DFT results

We ran r²SCAN+rVV10 on a parallel bilayer of MoSe2 with its upper layer shifted 1/6 of the cell's long diagonal from AbA AbA stacking (at +4% biaxial strain, sites lettered from the bottom, anions in capitals, AbA BcB is at 1/3) (remark: not checked against measurements) and found that its total energy relative to the AbA BcB configuration is 54.06 meV per unit cell, its d_int (distance between the layers' facing atomic planes) is 3.587 angstrom and its potential step (top vacuum minus bottom vacuum) is -9.8 mV.